Relaxed structures from a DFT study of the reaction RuCl4* + H* → RuCl3* + HCl* on Al-terminated RuAl(100) precovered with 16.7 H per nm²

They can include metastable forms and reference structures, such as a clean host or a free molecule. Learned potentials proposed many of the starting structures, and made any amorphous part.

A slab (Al48H18Ru36), relaxed in rev-vdW-DF2 with the first 48 atoms held:
102
Lattice="10.7907 0 0 -4.1503 9.9606 0 0 0 25" pbc="T T F"
Al 0 0 6
Al 4.15 0.83 6
Al 8.3 1.66 6
Al 1.66 2.49 6
Al 5.81 3.32 6
Al -0.83 4.15 6
Al 3.32 4.98 6
Al 7.471 5.81 6
Al 0.83 6.64 6
Al 4.98 7.471 6
Al -1.66 8.3 6
Al 2.49 9.131 6
Ru 2.075 0.415 7.496
Ru 6.225 1.245 7.496
Ru -0.415 2.075 7.496
Ru 3.735 2.905 7.496
Ru 7.886 3.735 7.496
Ru 1.245 4.565 7.496
Ru 5.395 5.395 7.496
Ru -1.245 6.225 7.496
Ru 2.905 7.056 7.496
Ru 7.055 7.886 7.496
Ru 0.415 8.716 7.496
Ru 4.565 9.546 7.496
Al 0 0 8.993
Al 4.15 0.83 8.993
Al 8.3 1.66 8.993
Al 1.66 2.49 8.993
Al 5.81 3.32 8.993
Al -0.83 4.15 8.993
Al 3.32 4.98 8.993
Al 7.471 5.81 8.993
Al 0.83 6.64 8.993
Al 4.98 7.471 8.993
Al -1.66 8.3 8.993
Al 2.49 9.131 8.993
Ru 2.075 0.415 10.489
Ru 6.225 1.245 10.489
Ru -0.415 2.075 10.489
Ru 3.735 2.905 10.489
Ru 7.886 3.735 10.489
Ru 1.245 4.565 10.489
Ru 5.395 5.395 10.489
Ru -1.245 6.225 10.489
Ru 2.905 7.056 10.489
Ru 7.055 7.886 10.489
Ru 0.415 8.716 10.489
Ru 4.565 9.546 10.489
Al 4.154 0.843 11.917
Al 1.661 2.507 11.917
Al -1.676 8.286 11.916
Al 2.496 9.124 11.91
Al 6.635 9.956 11.911
Al 8.301 1.672 11.954
Al 5.821 3.342 11.972
Al -0.838 4.152 11.964
Al 3.331 4.979 11.973
Al 7.467 5.795 11.982
Al 0.833 6.632 11.95
Al 4.976 7.454 11.973
Ru 0.412 8.706 13.441
Ru 6.255 1.273 13.505
Ru -0.434 2.083 13.525
Ru 3.755 2.898 13.546
Ru 1.239 4.608 13.521
Ru -1.237 6.199 13.526
Ru 2.905 7.034 13.539
Ru 7.056 7.872 13.546
Ru 4.538 9.539 13.507
Ru 2.056 0.428 13.559
Ru 7.894 3.73 13.56
Ru 5.395 5.395 13.564
Al 1.649 2.557 14.642
Al 6.586 9.948 14.649
Al 4.205 0.757 14.672
Al -1.59 8.275 14.673
Al 2.429 9.115 14.666
Al 8.296 1.671 14.97
Al 5.821 3.337 14.98
Al -0.829 4.162 14.976
Al 3.318 4.979 14.976
Al 7.473 5.796 14.973
Al 0.82 6.706 14.981
Al 4.971 7.458 14.965
H 6.264 1.264 15.188
H -0.379 2.044 15.214
H 3.743 2.836 15.229
H 7.898 3.731 15.23
H 1.228 4.64 15.194
H 5.392 5.398 15.234
H -1.242 6.175 15.2
H 2.919 7.022 15.214
H 7.102 7.916 15.232
H 4.479 9.532 15.186
H 1.945 0.487 15.272
H 8.337 1.539 16.564
H 5.789 3.231 16.573
H -0.741 4.086 16.567
H 3.262 4.902 16.569
H 7.526 5.872 16.567
H 0.799 6.717 16.579
H 4.961 7.588 16.56
